First-principles data

crystal	symmetry	functional	bulk modulus B [GPa]
Bi8Ni12O37	P23	r2SCAN	123